wurtzite gallium(III) nitride, Si substitutional on N, charge 0, spin 1/2, about C1 symmetry, nucleus: Ga with 4 N at 1.92 to 1.95 Å, 5.0 Å from the atom with the most spin | DD-PBE0 on HSE06 geometries | ⁶⁹Ga quadrupole coupling constant: -7.35 MHz | Voronoi atomic spin population ρ: 0.006 electrons